{"compound": "Mn3Cu5", "space_group": "P2/m, No. 10", "method": "HSE06", "magnetic moment [μB/atom]": 0.0}
{"compound": "WPt2Co", "space_group": "Cmcm", "system": "at 6 GPa", "method": "r²SCAN+rVV10", "remark": "doubtful", "M_orb for the most magnetic atomic species [Bohr magnetons]": 0.058}
{"compound": "Au2GaSn2", "space_group": "Cmc21", "system": "-1.2% uniaxial strain along [010]", "method": "HSE06", "computed VBM–CBM gap [eV]": 0.0}
{"compound": "Ag2ZnSiO4", "space_group": "Pc, No. 7", "system": "+1.6% (001) biaxial strain", "method": "r2SCAN", "maximum first-shell Si–neighbour separation r_max [Å]": 1.646, "lattice strain perpendicular to the (001) planes [%]": -1.930}
{"compound": "Ta4CoFe3", "space_group": "P4/mmm, No. 123", "method": "PET-OMat-S (machine-learned potential)", "mean atomic volume [Å³ per atom]": 14}
{"compound": "Li2NiBr5", "space_group": "Cm, No. 8", "system": "-1.6% (010) biaxial strain", "method": "HSE06", "computed VBM–CBM gap [eV]": 1.0}
{"compound": "Fe6Ga2N", "space_group": "P4/mmm, No. 123", "method": "PBEsol", "near-Fermi-level density of states (DOS, window half-width ≈ 0.2 eV) [states/eV per atom]": 0.773, "spin polarization around the Fermi energy [%]": -40.65, "maximum spin magnetic moment on a single atom [Bohr magnetons]": 2.247}
{"compound": "InGa3Al4P8", "space_group": "R3m, No. 160", "method": "GFN1-xTB (tight binding)", "mean atomic volume [Å³ per atom]": 22}
{"compound": "ScCr2AlO6", "space_group": "R3", "system": "+1.6% uniaxial strain along [0001], other dimensions held", "method": "HSE06", "maximum spin magnetic moment on a single atom [Bohr magnetons]": 2.628}
{"compound": "In4NPSb2", "space_group": "R3m, No. 160", "system": "+3% (0001) biaxial strain", "method": "r2SCAN", "near-Fermi-level density of states (DOS, window half-width ≈ 0.2 eV) [states/eV per atom]": 0.119, "E_strained − E_unstrained [meV per atom]": 13.81, "average in-plane stress (tensile positive) [GPa]": 2.664}
{"compound": "NbRh6Ga", "space_group": "P4/mmm, No. 123", "method": "r²SCAN-L", "remark": "doubtful: it includes the strain energy of another functional's geometry", "formation enthalpy [eV per atom]": -0.4}
{"compound": "WRu3CoSi5", "space_group": "P4mm, No. 99", "system": "-2.4% (001) biaxial strain", "method": "r2SCAN", "near-Fermi-level density of states (DOS, window half-width ≈ 0.2 eV) [states/eV per atom]": 0.439, "E_strained − E_unstrained [meV per atom]": 20.71, "average in-plane stress (tensile positive) [GPa]": -11.85}
{"compound": "V5AgC2", "space_group": "Immm, No. 71", "method": "r2SCAN", "mean atomic volume [Å³ per atom]": 12}
{"compound": "Y5ScIn2O2", "space_group": "Amm2, No. 38", "method": "HISS", "computed VBM–CBM gap [eV]": 0.0}
{"compound": "Al2O6BrCl", "space_group": "R3m, No. 160", "system": "constrained to the Tl2O6BrCl lattice", "method": "HSE06", "computed VBM–CBM gap [eV]": 3.2}
{"compound": "Ni6CuAgGa4", "space_group": "I4/mmm, No. 139", "system": "+2% (100) biaxial strain", "method": "PBEsol", "near-Fermi-level density of states (DOS, window half-width ≈ 0.4 eV) [states/eV per atom]": 0.514, "E_strained − E_unstrained [meV per atom]": 8.012, "average in-plane stress (tensile positive) [GPa]": 5.049}